Simulation summary

ωB97X-D3(BJ) run on gaseous ClF⁻, doublet, anion of: chlorine monofluoride finished: Cl–F interatomic distance = 2.210 Å
ωB97X-D3(BJ) run on gaseous ClF2, name: chlorine difluoride finished: distance between the central Cl atom and a coordinating F atom = 1.702 Å, angle subtended at Cl by two F atoms = 153 deg